First-principles data

Formula & Symmetry & Case & Functional & Calculated bandgap [eV] \\
\hline
tetragonal Co1 Ta8 & I4/mmm & -3% (001) biaxial strain, out-of-plane dimension fixed & HSE06 hybrid DFT & 0.00 \\